Calculated properties

## one adsorbed Zn atom at a B-type step (triangular, {111}-like step face) on Zn(0001)
PBEsol results
E_step − E_terrace (adatom at the lower step edge): -0.745 eV

## bare (100) face of TiN, N atom (in C10H24N3W; bonded to 2 C and W, and to Ti of the surface) of the adsorbed product of the step W(NtBu)2(NMe2)2 → W(NtBu)2(NMe2)* + NMe2*, coverage 0.86 per nm²
PBEsol ΔSCF on r²SCAN+rVV10 geometries results
remark: its lab check passed, but had no case like this; the product may have lower forms
binding energy of the N 1s photoemission line (zero at the Fermi level, calibrated using one measured line): 399.33 eV
E_B(N 1s) − E_B(substrate N 1s): 1.90 eV

## rutile GeO₂, Ru substituting for Ge (Ru_Ge), charge +1, spin 3/2, about D2h symmetry, nucleus: Ru with 6 O at 1.91 to 1.94 Å, part of the defect and with the most spin
r²SCAN on HSE06 geometries results
remark: transition-metal guests' couplings missed their lab check; the orbital term is left out, and may be large
isotropic HFCC of ¹⁰¹Ru: 60.5 MHz
axial HFC constant b for Ru-101 (A_parallel = a + 2b): -1.51 MHz

## amorphous In-Ga-Zn oxide (In:Ga:Zn = 2:1:1), In atom (neighbours O at 2.14, 2.15, 2.26 and 2.32 Å; H at 1.73 Å; nearest metal Zn at 3.08 Å; 1.73 Å from the defect) at an O vacancy with one H 2.9 Å away (charge -1; as H on metal; the missing O was bonded to 2 In, 1 Ga and 1 Zn; the metals nearest to the vacant site are Ga at 1.6 Å, In at 1.9 Å, Zn at 2.3 Å, In at 2.3 Å and Zn at 3.0 Å)
r²SCAN ΔSCF results
remark: not checked against measurements; a learned potential made the glass; it may ionize in a larger cell; metals trap two of the electrons, and in HSE06 such forms are almost never as stable as charge +1; without the cell's charged background, about 0.2 eV higher per unit of positive charge
In 3d core-level binding energy shift relative to the In average in the defect-free film: -0.18 eV

## the reaction AlH(CH3)2* → Al(CH3)2* + H* on Al/Sc-terminated Al3Sc(111) precovered with 3.0 (Cp) per nm², 2.03 nm² cell
rev-vdW-DF2 results
remark: this method puts whole depositions too far uphill; the surface itself rearranges; may include a further rebuilding of the surface
reaction energy relative to isolated adsorbed species, without coadsorbate interactions: -0.25 eV

## cubic ordered Ga₀.₇₅Al₀.₂₅P (P4̄3m), Ta substituting for Al (Ta_Al), an ordered alloy
G₀W₀@r²SCAN + r²SCAN relaxation energies results
remark: spin-orbit coupling matters here, and is left out; less sure for a partly filled d or f shell; not converged with the cell's size; not checked against measurements
trap level E_t − E_v (2+/+): 0.65 eV

## aqueous-phase scission of the silicon–germanium bond in SiH₂F-GeH₃ (a molecular model for SiGe) by the OH⁻ ion, 3 further explicit waters, etchant at 1 mol/L, associative path
ωB97M-V/C-PCM//B3LYP-D4 results
remark: this method missed its lab check; rough, as its top isn't a saddle; ωB97M-V's barriers for Ge and SiGe are far above those from measured etch rates
free energy of activation ΔG_act (25 °C, max. rise from reactants or any prior minimum): 38.3 kJ mol⁻¹
decadic logarithm of the Eyring–Polanyi rate per bond in s⁻¹ at 25 °C with etchant at 1 mol dm⁻³: 6.1

## zircon-type ZrSiO₄, missing Zr atom (V_Zr), net spin 1 μB at charge -3 and 0 μB at charge -4
DD-r²SCAN + one-dimensional multiphonon theory with HSE06 coupling results
remark: one charge is never the lowest (negative U); the carrier changes its orbital on the way; from an extrapolated curve; near or past the s-wave limit, so it only shows fast capture; such values missed their lab check badly, and real capture can be far faster
hole capture cross-section σ_p at 300 K via direct multiphonon emission, defect charge q = -4 before capture: 2e-14 cm²

## a free-standing (111) film of 6 cation layers cut from polar orthorhombic (Pca21) HfO2, polar axis c, 1×2 cell, with 2 × (OH⁻ added on the positive face and H⁺ added on the negative face), doped with 2 Al for Hf and 1 O vacancy per 90 Å² cell, dopants in the outermost cation layer at the polarization's negative face
r²SCAN+rVV10 results
remark: not checked against measurements; includes a lasting rearrangement of the host
reaction energy for Al doping from corundum with monoclinic HfO₂ as the by-product: 0.532 eV per Al

## SrO:Mg (rock salt, 2 Mg_Sr in 16 f.u.), one quasi-random cell, stress-free, space group Cm, pseudocubic axes a ≤ b ≤ c
PBEsol results
remark: the same calculation in PBEsol on the r2SCAN+rVV10 structure missed its lab check
ε_∞ along a: 3.86
high-frequency relative permittivity ε_∞ in the b direction: 3.85
high-frequency dielectric constant along c: 3.85

## hexagonal WC (P6̄m2), freestanding 1.28 nm thick membrane with (0001) surface orientation, made, 9 atomic layers, both faces W-terminated, with 6.8 O atoms/nm² adsorbed in an ordered layer on the top face, 300 K, current along [1-100]
RPBE on rescaled r²SCAN geometries results
remark: not checked against measurements
width-normalized ballistic conductance at ΔE_F = -0.2 eV: 5.90 G₀/nm
width-normalized ballistic conductance at ΔE_F = -0.1 eV: 5.81 G₀/nm
width-normalized ballistic conductance at ΔE_F = +0.1 eV: 5.44 G₀/nm
width-normalized ballistic conductance at ΔE_F = +0.2 eV: 5.32 G₀/nm

## the gas-phase dissociation TiCl3(NCO) → TiCl2(NCO) + Cl
CCSD(T)//ωB97X-D3(BJ) results
remark: not checked against measurements; some of this molecule's thresholds have a large triples correction
dissociation energy at 0 K: 4.01 eV

## the aqueous cleavage of the Si-Si bond of SiH(NH2)2-SiH3 (a cluster model of silicon-rich nitride) by HF, 3 further explicit waters, etchant at 1 mol/L, associative path
ωB97M-V/C-PCM//B3LYP-D4 results
remark: this method missed its lab check; probably overstates the barrier, as another protonated group would leave first
free energy of activation ΔG_act (25 °C, max. rise from reactants or any prior minimum): 55.9 kJ mol⁻¹
decadic logarithm of the Eyring–Polanyi rate per bond in s⁻¹ at 25 °C with etchant at 1 mol dm⁻³: 3.0

## wurtzite GaN, Sn-F pair (Sn_Ga–Fᵢ), charge +1, spin 1/2, about C1 symmetry
HSE06 results
net spin magnetization summed over all F sites: 0.06 electrons
net spin magnetization summed over all Ga sites: -0.01 electrons
net spin magnetization summed over all N sites: 0.95 electrons
net spin magnetization summed over all Sn sites: 0.00 electrons

## near-interface P_Si in the HfO₂/Si(001) system, 0.4 Å into the Si from interface 1, the upper (001) face of Si against HfO2
HSE06 results
remark: one site in one model; shallow levels aren't counted; includes a wider rearrangement of the stack
equilibrium trap charge state with E_F at E_v of Si: 1 e
stable charge q with the Fermi energy at the bottom of the Si conduction band: -1 e

## diamond-cubic Ge (Fd-3m), W on Ge's site, at the measured lattice, charge 0, spin 1, about Td symmetry, nucleus: Ge with 3 Ge at 2.45 Å and 1 W at 2.48 Å, 2.48 Å from the atom with the most spin, mean of 4 alike
r²SCAN on HSE06 geometries results
remark: the isotropic part lacks core polarization
⁷³Ge isotropic HF parameter a: 12.5 MHz
anisotropic ⁷³Ge hyperfine coupling constant b (A∥ = a + 2b): 0.52 MHz